Calculations on a surface Ru atom (bonded to 9 Ru, and to N of the adsorbate; 1.2 Å below the adsorbate-free surface's top heavy atom) beside intact adsorbed N2H4 on (2×2)-O/Ru(0001) (0.25 ML, hcp hollow) (coverage 0.99 × 10¹⁴ cm⁻²) with PBEsol ΔSCF on r2SCAN+rVV10 geometries yield a Ru 3d5/2 core-level binding energy relative to E_F (calibrated against one experimental peak) of 279.74 eV and a Ru 3d5/2 binding energy shift relative to the substrate peak of -0.25 eV. With RPBE ΔSCF on r2SCAN+rVV10 geometries, we obtain for a surface Ru atom (bonded to 6 Al and 4 Ru, and to C of the adsorbate; 0.1 Å above the adsorbate-free surface's top heavy atom) beside reacted SiMe3(OMe) (split into C3H9OSi (on Al and Ru) and CH3 (on Al and Ru)) on pristine RuAl(110) (coverage 1.00 × 10¹⁴ cm⁻²) (remark: its lab check passed, but had no case like this; its calibration, in a metal, may not carry over; other products may be lower) a Ru 3d5/2 core-level binding energy relative to E_F (calibrated against one experimental peak) of 278.81 eV.